Simulation summary

Crystal & Symmetry & Case & Theory & Remark & Surface energy [J/m²] \\
\hline
PdNi$_{2}$(010) surface & Immm, no. 71 & 8.8 Å thick film & PET-OMat-S (machine-learned potential) & - & 2.0 \\
orthorhombic PtSi & Pnma & (010) surface, 3.6 Å film & PET-OMat-S (machine-learned potential) & - & 1.1 \\
SnGeTe$_{2}$(11$\bar{2}$0) surface & C2/m, no. 12 & 6.5 Å thick film & PET-OMAD-S (machine-learned potential) & doubtful: the cells may differ in a second way, such as a distortion that only some of them made, so their differences needn't come from the stated change & 0.5 \\
HfTiSi$_{4}$(110) surface & F222, no. 22 & 8.5 Å thick film & r2SCAN meta-GGA & - & 2.2 \\
Ti$_{2}$CN(11$\bar{2}$0) surface & R$\bar{3}$m, no. 166 & 7.5 Å thick film & DFT-LDA & - & 3.7 \\
Ni$_{2}$GeSi(001) surface & P2$_{1}$/m, no. 11 & 11.5 Å thick film & DFT (PBE) & - & 1.4 \\
In5PAs4 & R3m & (11-20) surface, 4.3 Å film & DFT (PBEsol) & - & 0.5 \\
epsilon-Ti2N & P42/mnm & (100) surface, 4.9 Å film & PET-OMAD-S (machine-learned potential) & - & 2.4 \\